Task: estimate the r2SCAN+rVV10 result for ordered Zr0.75Ti0.25S2 (R-3m, #166).
Answer: electron mass (in the ab plane) 0.58 m_e and electron mass (along c) 1.6 m_e

Task: estimate the r2SCAN+rVV10 result for Rb2ReBr2Cl4 (I4/mmm, #139).
Answer: electron mass (in the ab plane) 1.8 m_e and electron mass (along c) 47 m_e

Task: estimate the r2SCAN+rVV10 result for the lanthanum nickel iodide LaNiI (P-3m1, #164).
Answer: electron mass (in the ab plane) 1.5 m_e and electron mass (along c) 2.4 m_e

Task: estimate the r2SCAN+rVV10 result for EuPSe3 (P2_1/c, #14).
Answer: electron mass (at 10° from the normal to the bc plane) 0.53 m_e, electron mass (at 10° from c) 1.9 m_e and electron mass (along b) 2.8 m_e

Q: What does r2SCAN+rVV10 give for C17H13N (C2/c, #15)?
A: The electron mass (along b) is 1.6 m_e, the electron mass (along c) is 3.8 m_e and the electron mass (normal to the bc plane) is 8.1 m_e.

Q: What does r²SCAN give for the barium thorium tungsten nitride BaThWN4 (P2_1/m, #11)?
A: The electron mass (along b) is 0.91 m_e, the electron mass (at 14° from c) is 0.97 m_e and the electron mass (at 14° from the normal to the bc plane) is 3.6 m_e.

Task: estimate the r²SCAN result for the ruthenium arsenide RuAs3 (P-1, #2).
Answer: electron mass (at 18° from [110]) 0.25 m_e, electron mass (at 21° from [011]) 0.79 m_e and electron mass (at 11° from [101]) 0.88 m_e

Task: estimate the r2SCAN+rVV10 result for the rubidium thallium bromide Rb2TlBr5 (I4mm, #107).
Answer: electron mass (in the ab plane) 0.37 m_e and electron mass (along c) 0.67 m_e

Q: What does r²SCAN give for monoclinic CsHSO4?
A: The electron mass (at 6° from the normal to the ab plane) is 0.48 m_e, the electron mass (along b) is 0.51 m_e and the electron mass (at 6° from a) is 0.52 m_e.

Q: What does r²SCAN give for NaTiSbO5 (C2/c, #15)?
A: The electron mass (at 8° from c) is 0.91 m_e, the electron mass (along b) is 1.2 m_e and the electron mass (at 8° from the normal to the bc plane) is 2.5 m_e.

Q: What does r2SCAN+rVV10 give for the samarium dysprosium bromide SmDyBr3 (C2/m, #12)?
A: The electron mass (along b) is 0.95 m_e, the electron mass (along c) is 1.6 m_e and the electron mass (normal to the bc plane) is 28 m_e.

Q: What does r²SCAN give for AgGeBO4 (I-4)?
A: The electron mass (in the ab plane) is 0.41 m_e and the electron mass (along c) is 0.43 m_e.

Q: What does r²SCAN give for Rb2BaPa2O7 (I4/mmm)?
A: The electron mass (in the ab plane) is 10 m_e.

Q: What does r2SCAN+rVV10 give for C12H9ClN2O (P-1, #2)?
A: The electron mass (at 5° from [01−1]) is 2.7 m_e, the electron mass (at 27° from [1−1−1]) is 4.5 m_e and the electron mass (at 24° from [110]) is 6.0 m_e.

Task: estimate the r2SCAN+U result for Ba3BiFe2O8 (P-3m1).
Answer: electron mass (in the ab plane) 0.70 m_e and electron mass (along c) 10 m_e

Q: What does r²SCAN give for NaGe2O2(AsO4) (C2/c, #15)?
A: The electron mass (at 4° from c) is 0.61 m_e, the electron mass (along b) is 1.1 m_e and the electron mass (at 4° from the normal to the bc plane) is 16 m_e.

Q: What does r2SCAN+rVV10 give for the cesium yttrium tin iodide CsYSnI6 (P312, #149)?
A: The electron mass (in the ab plane) is 2.2 m_e and the electron mass (along c) is 24 m_e.

Task: estimate the r²SCAN result for Ce2H4S (R-3m, #166).
Answer: electron mass (in the ab plane) 7.1 m_e and electron mass (along c) 3.3 m_e

Q: What does r2SCAN+U give for BaMn2FeSi2O9 (C2)?
A: The electron mass (along c) is 2.8 m_e and the electron mass (along b) is 3.2 m_e.

Q: What does r²SCAN give for Rb2TeO4 (C2/m, #12)?
A: The electron mass (at 14° from [101]) is 0.60 m_e, the electron mass (along b) is 0.63 m_e and the electron mass (at 16° from [10−1]) is 0.64 m_e.

Task: estimate the r2SCAN+U result for CeCr3(BO3)4 (R32, #155).
Answer: electron mass (in the ab plane) 3.5 m_e and electron mass (along c) 4.7 m_e

Q: What does r2SCAN+U give for the barium vanadium oxide Ba2VO4 (P2_1/c, #14)?
A: The electron mass (along b) is 3.8 m_e and the electron mass (along a) is 30 m_e.

Q: What does r2SCAN+rVV10 give for Mn(SCN)2·4H2O (P2_1/c, #14)?
A: The electron mass (along b) is 4.1 m_e, the electron mass (at 9° from the normal to the bc plane) is 6.2 m_e and the electron mass (at 9° from c) is 29 m_e.

Task: estimate the r2SCAN+rVV10 result for the calcium terbium telluride CaTb2Te4 (P2/m, #10).
Answer: electron mass (along b) 0.23 m_e, electron mass (along [101]) 0.28 m_e and electron mass (along [10−1]) 2.4 m_e

Task: estimate the r2SCAN+U result for the rubidium manganese oxide RbMn3O6 (C2/m, #12).
Answer: electron mass (along b) 1.8 m_e and electron mass (along a) 2.0 m_e

Q: What does r2SCAN+rVV10 give for C17H18O3 (P-1, #2)?
A: The electron mass (along a) is 3.2 m_e.

Q: What does r2SCAN+U give for NiCo2AsO6 (R3)?
A: The electron mass (in the ab plane) is 8.5 m_e and the electron mass (along c) is 26 m_e.

Task: estimate the r2SCAN+U result for the scandium uranium oxide ScUO4 (P2_1/c, #14).
Answer: electron mass (at 4° from the normal to the ab plane) 1.8 m_e, electron mass (along b) 2.9 m_e and electron mass (at 4° from a) 6.1 m_e

Task: estimate the r2SCAN+U result for Sr2YMn2GaO7 (Ima2).
Answer: electron mass (along c) 0.51 m_e, electron mass (along b) 0.54 m_e and electron mass (along a) 1.3 m_e

Q: What does r2SCAN+rVV10 give for the sodium indium tin bromide NaInSn2Br8 (P2/m, #10)?
A: The electron mass (at 20° from c) is 0.86 m_e, the electron mass (at 20° from the normal to the bc plane) is 2.2 m_e and the electron mass (along b) is 2.5 m_e.

Q: What does r2SCAN+rVV10 give for the cesium thallium iridium oxide Cs2Tl2IrO4 (C2/m, #12)?
A: The electron mass (along b) is 7.5 m_e, the electron mass (at 10° from the normal to the ab plane) is 8.7 m_e and the electron mass (at 10° from a) is 22 m_e.

Task: estimate the r²SCAN result for CsMoHP2O9 (P2_1/c, #14).
Answer: electron mass (along a) 1.8 m_e